| Formula | Symmetry | Case | Functional | Remark | Result |
|---|---|---|---|---|---|
| titanium molybdenum nitride TiMoN2 | Cc | (100) biaxial strain, ε_∥ = +1.5%, ε_⊥ = 0 | PBEsol | - | density of states within about 0.4 eV of the Fermi energy 0.390 states/eV per atom; ΔE vs. the undeformed cell 10.76 meV/atom; average in-plane normal stress (+ tensile, − compressive) 11.96 GPa |
| gallium aluminum phosphide GaAl2P3 | P-3m1 | - | vdW-DF2 | - | density of states within about 0.4 eV of the Fermi energy 0.456 states/eV per atom |
| NbWS2Se2 | Pm | +0.75% uniaxial deformation along [010] | GFN1-xTB (tight binding) | - | density of states within about 0.4 eV of the Fermi energy 0.520 states/eV per atom |
| titanium molybdenum rhenium sulfide TiMo2ReS8 | Imm2 | +0.5% uniaxial deformation along [100] | PBE+D3(BJ) | - | density of states within about 0.4 eV of the Fermi energy 0.186 states/eV per atom; ΔE vs. the undeformed cell 0.217 meV/atom; axial stress under uniaxial loading (tensile positive) 1.010 GPa |
| GaB5N5P | P3m1 | - | LAK | - | density of states within about 0.4 eV of the Fermi energy 0.246 states/eV per atom |
| tantalum niobium nitride Ta3NbN4 | C2/c | - | PBE | - | density of states within about 0.4 eV of the Fermi energy 0.168 states/eV per atom |
| RhCoCuNi intermetallic | Cm | - | AM05 | - | density of states within about 0.4 eV of the Fermi energy 1.336 states/eV per atom; spin polarisation in the vicinity of the Fermi level -46.78 %; largest atomic spin magnetic moment 1.851 Bohr magnetons |
| Ti3TaNb4Ru8 intermetallic | P4mm | - | r2SCAN | - | density of states within about 0.4 eV of the Fermi energy 0.719 states/eV per atom |
| hafnium zirconium titanium nitride HfZr3Ti2N6 | Cm | - | RPBE | - | density of states within about 0.4 eV of the Fermi energy 0.375 states/eV per atom |
| tantalum tungsten zirconium carbide Ta4WZrC6 | P3m1 | - | PBE | - | density of states within about 0.4 eV of the Fermi energy 0.320 states/eV per atom |
| HfV3Si8 | Amm2 | -1.5% uniaxial strain along [001] | PBEsol | - | density of states within about 0.4 eV of the Fermi energy 0.526 states/eV per atom; ΔE vs. the undeformed cell 1.130 meV/atom; axial stress under uniaxial loading (tensile positive) -1.893 GPa |
| zirconium silicide ZrSi | Cmmm | input geometry: Pmm2, No. 25 | PW91 | - | density of states within about 0.4 eV of the Fermi energy 0.526 states/eV per atom; ΔE relative to Cmmm 0.35 meV/atom |
| platinum nickel silicide Pt3NiSi4 | Pmc21 | ε_biax = +1.5% in the (001) plane | r2SCAN+rVV10 | - | density of states within about 0.4 eV of the Fermi energy 0.279 states/eV per atom |
| Cu2PBr | P-6m2 | at 6 GPa | r2SCAN+rVV10 | - | density of states within about 0.4 eV of the Fermi energy 0.303 states/eV per atom |
| lanthanum manganese cobalt silicide La4Mn3CoSi4 | Pmm2 | - | PW91 | - | density of states within about 0.4 eV of the Fermi energy 0.867 states/eV per atom; spin polarisation in the vicinity of the Fermi level -41.66 %; largest atomic spin magnetic moment 1.792 Bohr magnetons |
| bismuth selenide BiSe2 | Pa-3 | - | SCAN | doubtful | density of states within about 0.4 eV of the Fermi energy 0.801 states/eV per atom |
| gold indium palladium antimonide Au4In2Pd3Sb3 | P3m1 | - | vdW-DF | - | density of states within about 0.4 eV of the Fermi energy 0.435 states/eV per atom |
| magnesium silver phosphide MgAg6P4 | P-6m2 | - | PBEsol | - | density of states within about 0.4 eV of the Fermi energy 0.334 states/eV per atom |
| CP2 | Pa-3 | - | PBE+D3(BJ) | - | density of states within about 0.4 eV of the Fermi energy 0.403 states/eV per atom |
| lead gallium telluride PbGa4Te7 | P-3m1 | - | PBE+D3 | - | density of states within about 0.4 eV of the Fermi energy 0.402 states/eV per atom |
| Nb3MoRu5Co3 | Pmm2 | - | PBE | - | density of states within about 0.4 eV of the Fermi energy 1.091 states/eV per atom |
| spinel Ni3O4 | - | at 8 GPa | r2SCAN+rVV10 | - | density of states within about 0.4 eV of the Fermi energy 0.352 states/eV per atom; largest atomic spin magnetic moment 1.652 Bohr magnetons |
| Nb2Mo2Ge3Si5 | Amm2 | - | PBEsol | - | density of states within about 0.4 eV of the Fermi energy 0.301 states/eV per atom |
| palladium silicide PdSi | Pmmn | - | PBEsol | - | density of states within about 0.4 eV of the Fermi energy 0.216 states/eV per atom |
| hafnium titanium silicide HfTi7Si8 | Fmmm | ε_biax = +2% in the (100) plane | PBEsol | - | density of states within about 0.4 eV of the Fermi energy 0.601 states/eV per atom; ΔE vs. the undeformed cell 6.877 meV/atom; average in-plane normal stress (+ tensile, − compressive) 3.925 GPa |
| AlB5As6 | Amm2 | at 1 GPa | LDA | doubtful | density of states within about 0.4 eV of the Fermi energy 0.086 states/eV per atom |
| LuCu4Al8 intermetallic | I4/mmm | ε_biax = +1% in the (001) plane | LDA | - | density of states within about 0.4 eV of the Fermi energy 0.274 states/eV per atom |
| Al3C2Si | P63/mmc | at the lattice parameters of Ti3C2Si | r2SCAN | - | density of states within about 0.4 eV of the Fermi energy 0.350 states/eV per atom |
| zirconium titanium silicide ZrTiSi4 | C2/m | ε_biax = +0.5% in the (010) plane | PBEsol | - | density of states within about 0.4 eV of the Fermi energy 0.290 states/eV per atom; ΔE vs. the undeformed cell 0.592 meV/atom; average in-plane normal stress (+ tensile, − compressive) 1.262 GPa |
| MgZn4CuO6 | P3m1 | on the lattice of MgZn4CdO6 | PBE | - | density of states within about 0.4 eV of the Fermi energy 0.252 states/eV per atom; spin polarisation in the vicinity of the Fermi level -37.09 %; largest atomic spin magnetic moment 0.359 Bohr magnetons |
| Ag9Pd5 intermetallic | P3m1 | - | vdW-DF-C09 | doubtful | density of states within about 0.4 eV of the Fermi energy 0.603 states/eV per atom |
| ScB5P6 | Amm2 | at the lattice parameters of AlB5P6 | r2SCAN+D3(BJ) | - | density of states within about 0.4 eV of the Fermi energy 0.139 states/eV per atom |